Computed values

Within r2SCAN+rVV10 shifted to the HSE06 gap, ordered Cs0.5Rb0.5K2Bi (space group P-6m2) is found to have an ordinary-ray index of refraction at a wavelength of 589 nm of 2.40 and a nc(589 nm) of 2.96.
Within r2SCAN+U+rVV10 shifted to the HSE06 gap, Na2Co(H2P2O7)2·4H2O (space group P21/m) is found to have a refractive index at 589 nm normal to the bc plane of 1.51, a nc(589 nm) of 1.54 and a refractive index along the b axis at 589 nm of 1.55.
Within r2SCAN+rVV10 shifted to the HSE06 gap, Sr3Y2UP6 (space group C2/m) is found to have a RI (λ = 589 nm, ⊥ ab plane) of 3.59, a refractive index along the b axis at 589 nm of 3.76 and a refractive index for 589 nm light polarised parallel to the a-axis of 4.08.
Within r2SCAN+rVV10 shifted to the HSE06 gap, C2H8CuMoN2O4 (space group P21/c) is found to have a refractive index at 589 nm for light polarized nearly perpendicular to the ab plane of 1.78, a RI at 589 nm (vibration direction 8° from a) of 1.81 and a refractive index along the b axis at 589 nm of 1.81.
Al4C4Th (space group I4/m) was studied in r2SCAN shifted to the HSE06 gap, where its ordinary-ray index of refraction at a wavelength of 589 nm equals 3.26 and its nc(589 nm) equals 3.32.
NbNi5O24P6 (space group R3) was studied in r2SCAN+U shifted to the HSE06 gap, where its ordinary-ray index of refraction at a wavelength of 589 nm equals 1.52 and its nc(589 nm) equals 1.49.
Within r2SCAN+rVV10 shifted to the HSE06 gap, C18H14ClN3O3 (space group P-1) is found to have a refractive index at 589 nm at 47° to the c axis of 1.64, a RI at 589 nm (vibration direction 53° from a) of 1.93 and a refractive index at 589 nm for light polarized at 31° to b of 1.96.
Within r2SCAN+rVV10 shifted to the HSE06 gap, C11H14BrKN4O2Pt (space group C2/m) is found to have a refractive index at 589 nm at 9° to the c axis of 1.64, a refractive index along the b axis at 589 nm of 1.89 and a refractive index (589 nm, nearly ⊥ bc plane) of 1.90.
Br8Fe2SrTl (space group P1) was studied in r2SCAN+U+rVV10 shifted to the HSE06 gap, where its RI at 589 nm (vibration direction 24° from a) equals 2.01, its refractive index at 589 nm for light polarized at 51° to b equals 2.03 and its RI (λ = 589 nm, ⊥ ab plane) equals 2.13.
CEu2F2N2 (space group P-3m1) was studied in r2SCAN shifted to the HSE06 gap, where its ordinary-ray index of refraction at a wavelength of 589 nm equals 1.95 and its nc(589 nm) equals 2.21.
CaZrSi2O7 (space group C2) was studied in r2SCAN shifted to the HSE06 gap, where its refractive index at 589 nm at 4° to the c axis equals 1.73, its refractive index along the b axis at 589 nm equals 1.77 and its refractive index (589 nm, nearly ⊥ bc plane) equals 1.77. Experiment gives CaZrSi2O7 (C2) a refractive index of 1.736 (gittinsite, at 589 nm).
Within r2SCAN+U+rVV10 shifted to the HSE06 gap, Fe2O(CO3)2 (space group C2/c) is found to have a RI at 589 nm (vibration direction 4° from a) of 1.82, a refractive index along the b axis at 589 nm of 1.82 and a refractive index at 589 nm for light polarized nearly perpendicular to the ab plane of 1.93.